First-principles data

Task: estimate the HSE06 result for the (100) surface of CsSnSe3 [P-1] (11.8 Å film).
Answer: electron affinity 3.47 eV

Q: What does LDA give for the (11-20) facet of trigonal SnCa2Te3 [P-3m1] (4.5 Å film)?
A: The electron affinity is 3.09 eV.